Simulation summary

Compound & Symmetry & Method & Remark & Formation energy per atom [eV per atom] \\
\hline
VFeGaC & P$\bar{3}$m1 & DFT-HSE06 & doubtful: it includes the strain energy of another functional's geometry & -0.1 \\